First-principles data

formula	symmetry	theory	estimated Vickers hardness (empirical correlation) [GPa]	polycrystalline longitudinal elastic wave velocity vl [km s⁻¹]	S-wave velocity of the polycrystalline material [km s⁻¹]	θD from the mean sound velocity [K]
Sn5Si3	P-43m, cubic	PBE	4.576	4.379	2.547	270.4